Calculated properties

With BEEF-vdW, we obtain for Sn substituting for Ga in GaVO4 in Cmcm (1 in 6) a calculated maximum gap around the Fermi energy of 2.814 eV and a calculated occupied-unoccupied gap of 0.058 eV.
Calculations on Y3BiO7 in P-1 with HISS yield a calculated maximum gap around the Fermi energy of 3.984 eV and a calculated occupied-unoccupied gap of 3.984 eV.